Computed values

Within HSE06+BSE, C3H9IGe (P21/m) is found to have a binding energy of the lowest direct exciton of 1.748 eV and a refractive index at 589 nm with excitons of 1.846.

SbOCl (P4/nmm, no. 129) (in the SbOBr lattice) was studied in HSE06+BSE, where its binding energy of the lowest direct exciton equals 0.352 eV, its reflectance at 589 nm equals 19.30 % and its refractive index at 589 nm equals 2.567.

Within HSE06+BSE, CIF3 (Cmc21, no. 36) (-0.75% biaxial strain parallel to (010)) is found to have a binding energy of the lowest direct exciton of 2.401 eV and an energy of the lowest bright exciton of 3.785 eV.

Within G0W0+BSE, scheelite SrWO4 (I41/a) (+3% shear strain between [001] and [100]) is found to have a binding energy of the lowest direct exciton of 1.805 eV, an energy of the lowest bright exciton of 5.656 eV and a refractive index at 589 nm with excitons of 1.873. Measurements on unstrained SrWO4 (scheelite, I41/a) find a refractive index of 1.8765 (single crystal, at 808 nm, in the basal plane, minimum deviation prism).

Within HSE06+BSE, C2HgN2 (I-42d, no. 122) (P = 6 GPa) is found to have a binding energy of the lowest direct exciton of 1.123 eV, an energy of the lowest bright exciton of 4.968 eV and a refractive index at 589 nm with excitons of 1.901. When C2HgN2 (tetragonal, I-42d) at ambient pressure is measured, the refractive index is 1.645 (at 589 nm, single value for anisotropic crystal).

N (P-1, no. 2) (+1.5% [010] uniaxial strain) was studied in HSE06+BSE, where its binding energy of the lowest direct exciton equals 5.933 eV, its energy of the lowest bright exciton equals 7.550 eV and its refractive index at 589 nm with excitons equals 1.412. Measurements on unstrained N2 (solid) find a refractive index of 1.22 (at 488 nm, 60 K).

Within HSE06+BSE, BaMg2P2O8 (P-3, no. 147) (-2% biaxial strain parallel to (0001)) is found to have a binding energy of the lowest direct exciton of 1.179 eV, an energy of the lowest bright exciton of 5.606 eV and a refractive index at 589 nm with excitons of 1.631.

SiH8 (I-4m2, no. 119) (P = 1 GPa) was studied in G0W0+BSE, where its binding energy of the lowest direct exciton equals 2.150 eV, its energy of the lowest bright exciton equals 8.819 eV and its refractive index at 589 nm with excitons equals 1.562.

LaFCl2 (R3m, no. 160) (P = 2 GPa) was studied in HSE06+BSE (remark: doubtful), where its binding energy of the lowest direct exciton equals 1.168 eV, its energy of the lowest bright exciton equals 4.727 eV and its refractive index at 589 nm with excitons equals 1.913.

Within HSE06+BSE, Ag3Mg2F7 (I4/mmm, no. 139) (P = 16 GPa) is found to have a binding energy of the lowest direct exciton of 1.079 eV, a reflectance at 589 nm of 6.244 % and a refractive index at 589 nm of 1.666.

B2Br3I3 (P-6) (at 3 GPa) was studied in HSE06+BSE, where its binding energy of the lowest direct exciton equals 0.980 eV.

Within HSE06+BSE, AlNbO4 (P2/c, no. 13) is found to have a binding energy of the lowest direct exciton of 0.869 eV, an energy of the lowest bright exciton of 4.074 eV and a refractive index at 589 nm with excitons of 2.240.